Computed values

Q: What does r²SCAN give for tetragonal AlNi<sub>6</sub>Nb (P4/mmm)?
A: The density is 8.54 g/cm³, the energy above competing phases is -8 meV/atom, the cohesive energy is 5.12 eV/atom and the states at Fermi level is 0.16 per eV per atom.

Q: What does r2SCAN+D4 give for trigonal Bi<sub>4</sub>GeTe<sub>7</sub> (P-3m1)?
A: The volume is 34 Å³/atom.